Computed values

PBE0-D3(BJ)//ωB97X-D3(BJ) run on the gas-phase reaction Ru(tmm)(CO)2 + Si(OH)3(Si(OH)3) → Ru(Si(OH)3)2(tmm)(CO)2, second reactant: a molecular model of an oxygen vacancy, which is an Si-Si bond; surface modeled: silica; tmm: trimethylenemethane (remark: not checked against measurements) finished: activation enthalpy at 298 K relative to the separated reactants on the singlet surface = -26.9 kJ/mol
r2SCAN run on amorphous indium zinc oxide with In:Zn = 1:5 (remark: a learned potential made the glass) finished: percentage of 3-coordinated O = 6 %, percentage of 4-coordinated O = 89 %, percentage of 5-coordinated O = 5 %